At the optB88-vdW//rev-vdW-DF2 level, the SiH2Cl2 adsorbate on Mo(110) (remark: the same calculation in rev-vdW-DF2 missed its lab check; some starts fell apart, so it may be short-lived) shows an adsorption energy (negative if bound) of -2.44 eV and a formation energy (against HCl(g), SiH4(g) and H2(g)) of -4.08 eV.
At the rev-vdW-DF2//r²SCAN+rVV10 level, SF6 on AlN(0001) where each top Al atom carries either NH2 (three in four) or NH3 (one in four) (coverage 1.00 per nm², intact) (remark: not checked against measurements; the slab has an unscreened polarization field) shows an adsorption energy (negative if bound) of -0.19 eV.
At the rev-vdW-DF2 level, MoF6 adsorbed on Si-terminated tetragonal MoSi2(112) (remark: this method missed its lab check) shows an adsorption energy (negative if bound) of -2.46 eV and a formation energy (against Mo(s), HF(g) and H2(g)) of -3.90 eV.
According to r²SCAN+rVV10, NO adsorbed on Si0.5Ge0.5(100)-(2×1), with one H on each dimer atom (coverage 0.82 per nm², intact) (remark: not checked against measurements; one random arrangement of the alloy; at best metastable, as a reacted form is lower in r2SCAN+rVV10) has an adsorption energy (negative if bound) of -0.23 eV.
At the r²SCAN+rVV10 level, GaMe3 adsorbed on Si(111), with one CH3 on each top Si atom (coverage 0.87 per nm², intact) (remark: not checked against measurements) shows an adsorption energy (negative if bound) of -0.44 eV.
At the rev-vdW-DF2//r²SCAN+rVV10 level, Ru(EtCp)2 adsorbed on a free sheet of graphene (coverage 0.77 per nm², intact) (remark: not checked against measurements) shows an adsorption energy (negative if bound) of -0.63 eV.
According to r²SCAN+rVV10//rev-vdW-DF2, CH3I(ads) on Mo3Si(110) with Si termination (remark: the same calculation in rev-vdW-DF2 missed its lab check) has an adsorption energy (negative if bound) of -0.81 eV and a formation energy (against CH4(g), HI(g) and H2(g)) of -0.08 eV.
At the optB88-vdW//rev-vdW-DF2 level, AlH2(Me-amd) adsorbed on Al/Rh-terminated RhAl(110) (Me-amd: N,N'-dimethylacetamidinate) (remark: the same calculation in rev-vdW-DF2 missed its lab check) shows an adsorption energy (negative if bound) of -3.26 eV and a formation energy (against Al(s), CH4(g), NH3(g) and H2(g)) of 0.58 eV.